In₅AlN₆ [Cm] | PBEsol | computed smallest direct gap: 0.154 eV
ordered MnPS₁.₅Se₁.₅ [Cm], -1.5% biaxial strain in the (001) plane | rev-vdW-DF2 | computed smallest direct gap: 0.755 eV